Relaxed structures from a DFT study of interstitial O at the As core of the Lomer edge dislocation in GaAs (F-43m)

They can include metastable forms and reference structures, such as a clean host or a free molecule. Learned potentials proposed many of the starting structures, and made any amorphous part.

The defect in the dipole's cell (As280Ga280O, charge -2), relaxed in r2SCAN:
561
Lattice="19.9079 -20.1493 -2.0116 19.9108 20.1493 1.9971 0 0 16.0337" pbc="T T T"
Ga 19.952 -18.001 -0.009
As 22.047 -16.565 -0.01
As 18.085 -16.497 -0.007
Ga 24.436 -12.29 -0.01
Ga 20.452 -12.242 -0.008
Ga 16.546 -12.147 -0.009
Ga 12.633 -11.986 -0.005
As 26.512 -10.898 -0.01
As 18.534 -10.756 -0.008
As 22.463 -10.809 -0.008
As 10.618 -10.677 -0.004
As 14.639 -10.682 -0.006
Ga 8.636 -6.676 -0.003
Ga 12.602 -6.676 -0.005
Ga 16.504 -6.565 -0.006
Ga 20.38 -6.474 -0.009
Ga 24.395 -6.477 -0.006
Ga 28.51 -6.404 -0.024
Ga 32.597 -6.417 -0.007
As 10.619 -5.364 -0.004
As 6.731 -5.225 -0.003
As 14.508 -5.226 -0.005
As 18.361 -5.038 -0.006
As 22.33 -5.025 -0.01
As 26.376 -4.996 0.007
As 34.707 -4.988 -0.012
As 30.573 -4.918 -0.011
Ga 9.399 -1.24 -0.004
Ga 11.833 -1.241 -0.004
Ga 5.555 -0.822 -0.002
Ga 15.673 -0.822 -0.006
Ga 1.545 -0.739 0.001
Ga 19.676 -0.737 -0.007
Ga 23.694 -0.689 0.006
Ga 37.329 -0.698 -0.013
Ga 33.269 -0.642 -0.007
Ga 27.634 -0.502 0.088
As 19.558 -19.401 1.996
Ga 18.307 -15.085 1.996
Ga 22.261 -15.143 1.994
As 20.34 -13.662 1.996
As 24.348 -13.743 1.994
As 16.476 -13.524 1.995
Ga 18.536 -9.362 1.996
Ga 22.466 -9.365 1.997
Ga 26.511 -9.402 1.991
Ga 10.619 -9.334 2
Ga 14.631 -9.336 1.998
As 8.61 -8.018 2.001
As 12.628 -8.018 1.999
As 16.582 -7.935 1.998
As 20.477 -7.9 1.996
As 24.473 -7.933 1.999
As 28.516 -7.888 1.991
Ga 10.617 -4.031 2
Ga 6.846 -3.864 2.001
Ga 14.389 -3.864 1.999
Ga 18.163 -3.623 1.998
Ga 22.128 -3.593 1.996
Ga 26.225 -3.504 1.997
Ga 34.833 -3.52 1.989
Ga 30.539 -3.362 1.968
As 8.793 -2.514 2
As 12.441 -2.515 2
As 5.123 -2.214 2.002
As 16.11 -2.214 1.998
As 20.044 -2.141 1.996
As 24.049 -2.115 2
As 37 -2.119 1.989
As 28.194 -1.991 1.98
As 32.85 -2.016 1.995
Ga 8.185 1.908 2.001
Ga 13.045 1.909 1.999
Ga 4.058 2.1 2.004
Ga 17.169 2.103 1.998
Ga 21.179 2.155 2.004
Ga 35.943 2.209 1.992
Ga 25.069 2.263 2.033
Ga 28.791 2.673 1.993
Ga 32.254 2.655 1.983
As 10.615 3.102 2
As 6.244 3.466 2.002
As 14.985 3.467 1.999
As 19.086 3.588 2.001
As 23.026 3.682 2.007
As 26.767 3.937 2
As 34.278 3.918 1.988
As 30.529 4.268 1.993
Ga 8.605 7.712 2.001
Ga 12.634 7.712 2.001
Ga 16.709 7.859 2.002
Ga 20.687 7.917 1.998
Ga 24.594 8.011 1.998
Ga 28.513 8.166 1.994
As 10.62 9.232 2.001
As 14.635 9.249 2.004
As 18.678 9.346 1.998
As 22.608 9.399 1.997
As 26.506 9.47 1.995
Ga 24.646 13.586 1.995
Ga 16.766 13.675 2.002
Ga 20.775 13.674 1.997
As 18.829 15.121 1.998
As 22.79 15.112 1.996
Ga 19.953 -18 3.999
As 22.049 -16.564 3.998
As 18.092 -16.49 4.001
Ga 24.438 -12.287 3.996
Ga 20.451 -12.244 4.001
Ga 16.547 -12.148 4.001
Ga 12.634 -11.985 4.003
As 26.513 -10.893 3.995
As 18.534 -10.757 4
As 22.462 -10.809 4.002
As 10.62 -10.675 4.004
As 14.641 -10.682 4.003
Ga 8.634 -6.676 4.005
Ga 12.601 -6.676 4.003
Ga 16.503 -6.565 4.003
Ga 20.377 -6.475 4.001
Ga 24.395 -6.463 3.999
Ga 28.492 -6.388 3.998
Ga 32.562 -6.392 3.998
As 10.617 -5.364 4.004
As 6.728 -5.225 4.005
As 14.507 -5.226 4.003
As 18.36 -5.038 4.002
As 22.325 -5.026 4
As 26.369 -4.975 3.997
As 34.683 -4.98 3.992
As 30.525 -4.869 3.989
Ga 9.4 -1.239 4.004
Ga 11.834 -1.24 4.005
Ga 5.554 -0.822 4.006
Ga 15.677 -0.821 4.003
Ga 1.542 -0.738 4.009
Ga 19.688 -0.736 4.001
Ga 23.728 -0.689 4.004
Ga 37.321 -0.696 3.993
Ga 27.78 -0.625 3.994
Ga 33.264 -0.629 3.996
As 7.752 0.528 4.006
As 13.48 0.528 4.003
As 3.682 0.698 4.008
As 17.548 0.7 4.002
As 21.579 0.752 4.004
As 35.448 0.839 3.999
As 25.593 0.854 4.005
As 29.273 1.332 3.998
As 31.766 1.325 3.993
Ga 10.616 4.629 4.005
Ga 6.407 4.909 4.006
Ga 14.825 4.91 4.004
Ga 18.878 5.01 4.006
Ga 22.821 5.087 4.009
Ga 26.68 5.307 4.003
Ga 34.372 5.292 3.993
Ga 30.529 5.565 3.999
As 8.585 6.207 4.005
As 12.648 6.208 4.005
As 16.792 6.406 4.005
As 20.791 6.501 4.003
As 24.663 6.635 4.002
As 28.521 6.834 3.999
As 32.537 6.83 3.997
Ga 10.623 10.741 4.004
Ga 14.645 10.739 4.008
Ga 18.68 10.789 4.003
Ga 22.61 10.793 4.002
Ga 26.517 10.815 3.999
As 12.647 12.248 4.01
As 16.675 12.218 4.006
As 24.566 12.217 4
As 20.67 12.251 4.002
Ga 22.983 16.526 4
Ga 19.016 16.556 4.002
As 21.099 18.006 4.002
As 19.557 -19.401 6.001
Ga 18.306 -15.085 6.007
Ga 22.262 -15.141 6.002
As 20.34 -13.662 6.006
As 24.35 -13.739 6.002
As 16.476 -13.524 6.007
Ga 18.535 -9.363 6.005
Ga 22.467 -9.361 6.004
Ga 26.508 -9.403 6
Ga 10.618 -9.334 6.009
Ga 14.63 -9.336 6.007
As 8.609 -8.018 6.01
As 12.627 -8.018 6.008
As 16.581 -7.935 6.007
As 20.475 -7.902 6.005
As 24.474 -7.927 6.003
As 28.507 -7.889 6.001
Ga 10.617 -4.031 6.008
Ga 6.844 -3.863 6.01
Ga 14.39 -3.864 6.007
Ga 18.166 -3.623 6.006
Ga 22.138 -3.591 6.003
Ga 26.236 -3.517 6.005
Ga 34.816 -3.521 5.998
Ga 30.526 -3.376 6.002
As 8.793 -2.514 6.008
As 12.441 -2.516 6.008
As 5.12 -2.215 6.01
As 16.113 -2.214 6.007
As 20.05 -2.143 6.005
As 24.063 -2.114 6.006
As 36.988 -2.118 5.996
As 28.216 -2.008 6.002
As 32.83 -2.015 6.001
Ga 8.186 1.909 6.01
Ga 13.046 1.909 6.008
Ga 4.059 2.101 6.012
Ga 17.171 2.103 6.005
Ga 21.186 2.155 6.007
Ga 25.089 2.23 6.003
Ga 35.953 2.217 6
Ga 28.785 2.667 6.005
Ga 32.258 2.662 5.998
As 10.616 3.102 6.009
As 6.246 3.467 6.01
As 14.986 3.467 6.007
As 19.09 3.586 6.008
As 23.04 3.673 6.004
As 26.764 3.932 6.004
As 34.282 3.922 5.999
As 30.524 4.264 6.002
Ga 8.603 7.714 6.008
Ga 12.631 7.714 6.008
Ga 16.707 7.86 6.008
Ga 20.686 7.92 6.005
Ga 24.596 8.012 6.005
Ga 28.515 8.168 6.002
As 10.617 9.235 6.009
As 14.633 9.251 6.011
As 18.676 9.347 6.007
As 22.608 9.399 6.005
As 26.507 9.471 6.003
Ga 24.643 13.587 6.004
Ga 16.751 13.684 6.008
Ga 20.768 13.677 6.006
As 18.819 15.123 6.006
As 22.785 15.112 6.004
Ga 19.951 -18.001 8.006
As 22.046 -16.565 8.005
As 18.084 -16.497 8.011
Ga 24.438 -12.287 8.007
Ga 20.451 -12.242 8.01
Ga 16.546 -12.147 8.011
Ga 12.632 -11.986 8.012
As 26.514 -10.893 8.006
As 18.534 -10.756 8.01
As 22.462 -10.808 8.008
As 10.618 -10.677 8.013
As 14.639 -10.682 8.011
Ga 8.634 -6.676 8.014
Ga 12.601 -6.676 8.012
Ga 16.503 -6.565 8.011
Ga 20.377 -6.475 8.008
Ga 24.395 -6.464 8.006
Ga 28.493 -6.387 8.005
Ga 32.562 -6.393 8.003
As 10.617 -5.364 8.013
As 6.728 -5.225 8.014
As 14.507 -5.226 8.011
As 18.36 -5.038 8.01
As 22.325 -5.026 8.007
As 26.369 -4.975 8.013
As 34.683 -4.981 8.003
As 30.526 -4.869 8.014
Ga 9.4 -1.24 8.012
Ga 11.834 -1.24 8.012
Ga 5.554 -0.822 8.014
Ga 15.677 -0.822 8.011
Ga 1.542 -0.738 8.015
Ga 19.688 -0.736 8.008
Ga 23.729 -0.689 8.009
Ga 37.321 -0.696 7.999
Ga 27.78 -0.625 8.01
Ga 33.264 -0.629 8.006
As 7.751 0.527 8.013
As 13.48 0.527 8.011
As 3.682 0.697 8.015
As 17.548 0.7 8.008
As 21.58 0.751 8.009
As 35.448 0.839 8
As 25.594 0.855 8
As 29.273 1.333 8.013
As 31.766 1.325 8.004
Ga 10.616 4.63 8.012
Ga 6.407 4.91 8.014
Ga 14.825 4.91 8.011
Ga 18.877 5.011 8.01
Ga 22.821 5.087 7.999
Ga 26.68 5.307 8.005
Ga 34.372 5.292 8.005
Ga 30.529 5.565 8.004
As 8.584 6.21 8.013
As 12.648 6.209 8.012
As 16.791 6.408 8.012
As 20.791 6.5 8.006
As 24.663 6.635 8.008
As 28.521 6.835 8.006
As 32.538 6.83 8.005
Ga 10.618 10.745 8.012
Ga 14.636 10.743 8.013
Ga 18.675 10.793 8.01
Ga 22.608 10.793 8.009
Ga 26.516 10.816 8.008
As 16.668 12.222 8.011
As 24.564 12.217 8.008
As 12.637 12.255 8.012
As 20.667 12.251 8.009
Ga 22.978 16.526 8.008
Ga 19.006 16.556 8.011
As 21.093 18.005 8.009
As 19.559 -19.401 10.011
Ga 18.304 -15.087 10.014
Ga 22.26 -15.143 10.01
As 20.338 -13.663 10.013
As 24.347 -13.743 10.009
As 16.474 -13.525 10.015
Ga 18.536 -9.361 10.014
Ga 22.466 -9.365 10.012
Ga 26.511 -9.402 10.011
Ga 10.618 -9.335 10.017
Ga 14.63 -9.336 10.015
As 8.609 -8.019 10.018
As 12.627 -8.019 10.016
As 16.582 -7.935 10.015
As 20.477 -7.9 10.013
As 24.474 -7.932 10.008
As 28.516 -7.887 10.011
Ga 10.617 -4.031 10.017
Ga 6.846 -3.864 10.018
Ga 14.389 -3.864 10.015
Ga 18.163 -3.623 10.014
Ga 22.128 -3.593 10.011
Ga 26.224 -3.504 10.013
Ga 34.833 -3.52 10.007
Ga 30.539 -3.363 10.037
As 8.793 -2.515 10.017
As 12.441 -2.515 10.017
As 5.123 -2.214 10.018
As 16.111 -2.214 10.015
As 20.045 -2.141 10.013
As 24.049 -2.115 10.013
As 37 -2.119 10.002
As 28.193 -1.991 10.022
As 32.85 -2.016 10.007
Ga 8.185 1.908 10.017
Ga 13.045 1.909 10.015
Ga 4.057 2.1 10.019
Ga 17.169 2.102 10.012
Ga 21.179 2.154 10.009
Ga 35.943 2.209 10.008
Ga 25.068 2.263 9.973
Ga 28.79 2.674 10.019
Ga 32.254 2.655 10.013
As 10.615 3.102 10.016
As 6.243 3.466 10.018
As 14.985 3.467 10.014
As 19.086 3.588 10.015
As 23.025 3.683 10.001
As 26.767 3.937 10.008
As 34.277 3.918 10.01
As 30.529 4.268 10.01
Ga 8.604 7.715 10.018
Ga 12.631 7.714 10.017
Ga 16.707 7.86 10.015
Ga 20.687 7.917 10.011
Ga 24.594 8.011 10.011
Ga 28.513 8.166 10.011
As 10.618 9.236 10.016
As 14.633 9.25 10.015
As 18.677 9.345 10.011
As 22.607 9.399 10.012
As 26.505 9.47 10.011
Ga 24.643 13.586 10.012
Ga 16.751 13.684 10.015
Ga 20.768 13.676 10.013
As 18.819 15.123 10.015
As 22.785 15.112 10.012
Ga 27.63 -0.502 11.913
Ga 19.95 -18.001 12.016
As 22.046 -16.565 12.014
As 18.084 -16.496 12.018
Ga 24.436 -12.29 12.013
Ga 20.45 -12.244 12.018
Ga 16.547 -12.147 12.018
Ga 12.633 -11.985 12.02
As 26.512 -10.898 12.011
As 18.534 -10.756 12.017
As 22.462 -10.809 12.017
As 10.617 -10.677 12.021
As 14.639 -10.681 12.019
Ga 8.636 -6.677 12.022
Ga 12.602 -6.676 12.02
Ga 16.504 -6.565 12.019
Ga 20.38 -6.474 12.018
Ga 24.396 -6.476 12.012
Ga 28.511 -6.404 12.027
Ga 32.598 -6.419 12.007
As 10.619 -5.364 12.021
As 6.731 -5.226 12.022
As 14.508 -5.226 12.02
As 18.361 -5.038 12.018
As 22.33 -5.025 12.017
As 26.377 -4.995 12.003
As 34.707 -4.99 12.007
As 30.576 -4.922 12.014
Ga 9.399 -1.24 12.021
Ga 11.833 -1.24 12.021
Ga 5.555 -0.822 12.022
Ga 15.673 -0.822 12.019
Ga 1.544 -0.738 12.023
Ga 19.676 -0.737 12.016
Ga 23.694 -0.689 12.007
Ga 37.328 -0.698 12.004
Ga 33.269 -0.644 12.01
As 7.752 0.528 12.022
As 13.478 0.529 12.02
As 3.682 0.697 12.024
As 17.542 0.7 12.017
As 21.562 0.757 12.018
As 35.445 0.831 12.014
As 25.511 0.909 11.983
As 29.262 1.333 12.022
As 31.76 1.305 12.013
Ga 10.616 4.628 12.02
Ga 6.406 4.909 12.022
Ga 14.825 4.91 12.018
Ga 18.876 5.01 12.018
Ga 22.823 5.084 12.012
Ga 26.675 5.305 12.014
Ga 34.37 5.291 12.013
Ga 30.527 5.565 12.015
As 8.584 6.207 12.021
As 12.648 6.207 12.019
As 16.792 6.407 12.019
As 20.792 6.499 12.015
As 24.661 6.636 12.016
As 28.518 6.832 12.015
As 32.536 6.83 12.014
Ga 10.623 10.741 12.021
Ga 14.645 10.738 12.018
Ga 18.68 10.787 12.016
Ga 22.61 10.792 12.017
Ga 26.516 10.815 12.015
As 12.647 12.246 12.014
As 16.675 12.217 12.016
As 20.67 12.25 12.017
As 24.565 12.216 12.016
Ga 22.982 16.526 12.017
Ga 19.016 16.555 12.019
As 21.099 18.006 12.017
As 19.56 -19.401 14.02
Ga 18.305 -15.087 14.023
Ga 22.26 -15.142 14.019
As 20.338 -13.663 14.022
As 24.348 -13.742 14.018
As 16.474 -13.525 14.021
Ga 18.536 -9.361 14.022
Ga 22.467 -9.363 14.021
Ga 26.507 -9.414 14.017
Ga 10.618 -9.335 14.025
Ga 14.63 -9.336 14.023
As 8.609 -8.019 14.026
As 12.627 -8.019 14.024
As 16.582 -7.935 14.023
As 20.477 -7.901 14.021
As 24.476 -7.933 14.02
As 28.512 -7.908 14.018
Ga 10.619 -4.031 14.025
Ga 6.848 -3.864 14.026
Ga 14.39 -3.864 14.024
Ga 18.16 -3.625 14.023
Ga 22.124 -3.589 14.02
Ga 26.156 -3.588 14.022
Ga 30.785 -3.479 14.017
Ga 34.903 -3.537 14.014
As 8.795 -2.515 14.025
As 12.442 -2.515 14.025
As 5.127 -2.214 14.027
As 16.11 -2.213 14.023
As 20.041 -2.142 14.021
As 24.043 -2.099 14.023
O 29.566 -2.096 14.004
As 32.948 -2.052 14.018
As 37.032 -2.118 14.013
As 27.827 -1.759 14.017
Ga 8.185 1.908 14.026
Ga 13.044 1.909 14.024
Ga 4.057 2.1 14.029
Ga 17.167 2.103 14.022
Ga 21.175 2.157 14.024
Ga 35.943 2.209 14.017
Ga 25.068 2.258 14.02
Ga 28.78 2.674 14.021
Ga 32.248 2.652 14.014
As 10.615 3.103 14.025
As 6.243 3.466 14.027
As 14.984 3.468 14.024
As 19.084 3.589 14.025
As 23.024 3.682 14.021
As 26.761 3.937 14.021
As 34.274 3.915 14.015
As 30.523 4.265 14.018
Ga 8.604 7.712 14.024
Ga 12.634 7.712 14.024
Ga 16.708 7.859 14.023
Ga 20.689 7.915 14.021
Ga 24.594 8.01 14.021
Ga 28.512 8.166 14.019
As 10.62 9.231 14.024
As 14.635 9.249 14.023
As 18.679 9.344 14.021
As 22.608 9.399 14.021
As 26.505 9.47 14.02
Ga 24.646 13.585 14.02
Ga 16.766 13.675 14.02
Ga 20.775 13.674 14.021
As 18.829 15.121 14.022
As 22.79 15.112 14.02
As 7.752 0.527 16.031
As 13.478 0.528 16.029
As 3.683 0.697 16.033
As 17.543 0.7 16.026
As 21.563 0.757 16.029
As 35.446 0.83 16.02
As 29.264 1.336 16.022
As 31.761 1.306 16.016
Ga 10.616 4.629 16.03
Ga 6.406 4.909 16.031
Ga 14.825 4.91 16.028
Ga 18.876 5.011 16.03
Ga 22.823 5.084 16.03
Ga 26.675 5.306 16.028
Ga 34.37 5.291 16.018
Ga 30.527 5.565 16.022
As 8.584 6.207 16.03
As 12.649 6.208 16.029
As 16.791 6.409 16.03
As 20.792 6.499 16.027
As 24.66 6.636 16.027
As 28.518 6.833 16.024
As 32.536 6.83 16.021
Ga 10.63 10.736 16.029
Ga 14.648 10.733 16.03
Ga 18.681 10.789 16.026
Ga 22.611 10.792 16.026
Ga 26.517 10.815 16.024
As 12.654 12.241 16.029
As 16.676 12.217 16.027
As 24.566 12.216 16.024
As 20.671 12.25 16.026
Ga 22.99 16.525 16.025
Ga 19.037 16.552 16.027
As 21.109 18.004 16.026
As 25.512 0.908 16.055
